Calculated properties

DFT-r2SCAN run on Ru (P6_3/mmc, no. 194), periodically ordered alloy containing 1 Ge_Ru per 16 Ru lattice sites, neutral Ru15Ge supercell, space group P-6m2, uniaxial tension along [0001], all other stress components relaxed (remark: run without spin, though a magnetic state lies lower at the highest stress) finished: Cauchy stress at 11.2% tensile strain = 33.5 GPa, Cauchy stress at 12.5% tensile strain = 33.0 GPa, Cauchy stress at 15% tensile strain = 31.1 GPa
RPBE run on Cu (Fm-3m), ordered alloy with Be on 1 of 16 Cu sites, neutral Cu15Be cell of symmetry Im-3m, in tension along [110], other stresses relaxed finished: Cauchy stress at 1% tensile strain = 1.15 GPa, Cauchy stress at 2.5% tensile strain = 2.41 GPa, Cauchy stress at 5% tensile strain = 3.67 GPa, Cauchy stress at 6.2% tensile strain = 3.84 GPa, Cauchy stress at 7.5% tensile strain = 3.74 GPa, Cauchy stress at 10% tensile strain = 2.64 GPa